Ba2LaAlTe5 (100) [Cmc21, orthorhombic], terminated by Ba2LaAlTe5 over Ba2LaAlTe5, from the bulk band edges; HSE; EA: 3.28 eV
Cu2ScGaO4 [P-3m1, trigonal], gallium-on-scandium antisite defect, at the defect's most favorable μ limit; r2SCAN with HSE06 band edges; E_form at the VBM (q = +1): -0.24 eV; E_form at the VBM (q = 0): -0.10 eV
β-SiC, silicon vacancy complexed with aluminum incorporated on the silicon sublattice; HSE (remark: Al_Si–v_Si(+1) can rearrange into a lower defect; Al_Si–v_Si can rearrange into a lower defect; Al_Si(0) may not be converged; v_Si(+1) can rearrange into a lower defect; v_Si can rearrange into a lower defect); binding energy Eb for (Al_Si–V_Si)⁺¹ formed from Al_Si⁰ + V_Si⁺¹ (energy released on pairing): 0.34 eV
ZnC6H2O4N2·2H2O [P-1, triclinic], nitrogen vacancy; HSE; charge-state transition level (0/−1) referenced to the VBM: 2.35 eV; charge-state transition level (0/−1) under the CBM: 1.25 eV
C10H16N2O7 [P1, triclinic], nitrogen vacancy, Wyckoff position 1a (0.05, 0.52, 0.8); r2SCAN+rVV10 with HSE06 band edges; number of unpaired electrons (q = +1): 0.00; number of unpaired electrons (q = 0): 1; number of unpaired electrons (q = -1): 0.00
MoSb2O6 [P-1], (1-10) surface, ending in O over MoSb2, O and 2 O; r²SCAN; specific surface energy: 0.26 J/m²
HfNiIrAl (111) [F-43m, cubic], terminated by Hf over Ir and, on the other side, terminated by Ni over Al; r²SCAN; surface energy averaged over both terminations: 2.12 J/m²; mean surface stress (fxx + fyy)/2 (tension positive): 3.9 N/m
CeCuSb2 [P4/nmm], (101) surface, ending in Sb over CuSb; r²SCAN; Δz of surface Sb (positive away from the slab center): -0.03 Å